Simulation summary

| formula | space group | system | theory | energy relative to the R-3m order with 29% unlike pairs [meV/atom] |
|---|---|---|---|---|
| Pb7S4Se3 | R-3m | R-3m order with 43% unlike pairs | GGA-PBEsol | 0.016 |
| Sc₄In₃N₇ | R3m, No. 160 | - | GGA-PBE | -0.553 |